First-principles data

compound, case, functional, remark, result
amorphous In-Ga-Zn-O (In:Ga:Zn = 1:4:1), "O atom (bonded to 3 Ga; 2.89 Å from the defect) at an O vacancy (charge +2; the missing O was bonded to 2 Ga and 1 Zn; nearest metals Ga at 2.2 Å, Zn at 2.5 Å, Ga at 2.9 Å, Ga at 3.0 Å and Ga at 3.2 Å)", HSE06 on r2SCAN geometries, such values missed their lab check; a learned potential made the glass; includes a lasting rearrangement of the glass, oxygen-17 quadrupolar coupling C_Q 6.04 MHz
amorphous In-Ga-Zn-O (In:Ga:Zn = 2:3:1), "O atom (bonded to 1 In, 1 Ga and 1 Zn at 1.81 to 2.08 Å), defect-free quenched configuration #7", HSE06 on r2SCAN geometries, such values missed their lab check; a learned potential made the glass, oxygen-17 quadrupolar coupling C_Q -5.40 MHz
amorphous In-Ga-Zn oxide (In:Ga:Zn = 1:2:1), "O atom (bonded to 1 In, 1 Ga and 1 Zn at 1.81 to 2.11 Å) (the lower in coupling of 2 such), defect-free, quenched sample 7", HSE06 on r2SCAN geometries, such values missed their lab check; a learned potential made the glass, oxygen-17 quadrupolar coupling C_Q -3.79 MHz
amorphous ternary oxide containing indium and gallium in a mole ratio of 1 to 5, "O atom (bonded to 1 In and 2 Ga at 1.80 to 2.07 Å), defect-free quenched configuration #8", HSE06 on r2SCAN geometries, such values missed their lab check; a learned potential made the glass, oxygen-17 quadrupolar coupling C_Q 5.19 MHz
amorphous In-Ga-Zn-O (In:Ga:Zn = 3:2:1), "O atom (bonded to 3 In and 1 Zn; 3.49 Å from the defect) at an O vacancy holding two H (charge 0; as two H on metals; the missing O was bonded to 3 In and 1 Ga; nearest metals In at 2.1 Å, Ga at 2.2 Å, In at 2.4 Å, In at 2.4 Å and Ga at 3.7 Å)", r²SCAN, such values missed their lab check; a learned potential made the glass, oxygen-17 quadrupolar coupling C_Q 3.64 MHz; asymmetry parameter η of the electric field gradient tensor 0.88
amorphous In-Ga-Zn-O (In:Ga:Zn = 1:3:6), "O atom (bonded to 2 Ga and 1 Zn; 2.75 Å from the defect) at an O vacancy holding one H (charge -1; as H on metal; the missing O was bonded to 1 Ga and 3 Zn; nearest metals Zn at 1.5 Å, Ga at 1.7 Å, Zn at 2.0 Å, Zn at 2.3 Å and Ga at 3.4 Å)", r²SCAN, "such values missed their lab check; a learned potential made the glass; metals trap two of the electrons, and in HSE06 such forms are almost never as stable as charge +1", oxygen-17 quadrupolar coupling C_Q 5.78 MHz; asymmetry parameter η of the electric field gradient tensor 0.29
amorphous Ga-Zn oxide (Ga:Zn = 1:5), "O atom (bonded to 1 Ga and 3 Zn; 3.50 Å from the defect) at interstitial H (charge -1; as a hydroxyl; nearest metals Zn at 2.2 Å, Zn at 2.3 Å, Zn at 2.3 Å, Zn at 2.4 Å and Zn at 2.5 Å)", LAK on r2SCAN geometries, "such values missed their lab check; a learned potential made the glass; it may ionize in a larger cell; metals trap two of the electrons, and in HSE06 such forms are almost never as stable as charge +1", oxygen-17 quadrupolar coupling C_Q -2.43 MHz
amorphous ternary oxide containing gallium and zinc in a mole ratio of 1 to 1, "O atom (bonded to 2 Ga and 1 Zn; 3.86 Å from the defect) at interstitial H (charge +1; as a hydroxyl; nearest metals Zn at 2.3 Å, Zn at 2.4 Å, Zn at 2.4 Å, Zn at 2.6 Å and Ga at 3.6 Å)", r²SCAN, such values missed their lab check; a learned potential made the glass, oxygen-17 quadrupolar coupling C_Q 5.72 MHz; asymmetry parameter η of the electric field gradient tensor 0.65
amorphous ternary oxide containing indium and zinc in a mole ratio of 2 to 1, "O atom (bonded to 3 In and 1 Zn at 1.98 to 2.33 Å), defect-free quenched configuration #5", HSE06 on r2SCAN geometries, "such values missed their lab check; a learned potential made the glass; the sign means little, as η is near 1", oxygen-17 quadrupolar coupling C_Q -3.21 MHz
amorphous In-Ga-Zn-O (In:Ga:Zn = 1:1:2), "O atom (bonded to 2 Ga and 1 Zn; 2.80 Å from the defect) at an O vacancy holding two H (charge +2; as one H on metal and a hydroxyl; the missing O was bonded to 1 Ga and 2 Zn; nearest metals Ga at 1.9 Å, Zn at 2.0 Å, Zn at 2.5 Å, Ga at 3.3 Å and Zn at 3.4 Å)", LAK on r2SCAN geometries, such values missed their lab check; a learned potential made the glass, oxygen-17 quadrupolar coupling C_Q 4.85 MHz
amorphous In-Zn oxide (In:Zn = 5:1), "O atom (bonded to 3 In; 3.71 Å from the defect) at an O vacancy holding one H (charge -1; as H on metal; the missing O was bonded to 3 In; nearest metals In at 1.7 Å, In at 1.9 Å, In at 2.3 Å, Zn at 3.0 Å and In at 3.8 Å)", LAK on r2SCAN geometries, "such values missed their lab check; a learned potential made the glass; it may ionize in a larger cell; metals trap two of the electrons, and in HSE06 such forms are almost never as stable as charge +1", oxygen-17 quadrupolar coupling C_Q 4.73 MHz
amorphous ternary oxide containing indium and gallium in a mole ratio of 1 to 1, "O atom (neighbours Ga at 1.88 Å (which has 4 O), In at 2.04 Å (4 O), In at 2.18 Å (5 O); 2.31 Å from the defect) at an O vacancy holding one H (charge +1; as H on metal; the missing O was bonded to 3 In and 1 Ga; nearest metals In at 2.0 Å, In at 2.1 Å, Ga at 2.4 Å, In at 2.6 Å and In at 3.8 Å)", r²SCAN, such values missed their lab check; a learned potential made the glass, oxygen-17 quadrupolar coupling C_Q 6.40 MHz; asymmetry parameter η of the electric field gradient tensor 0.09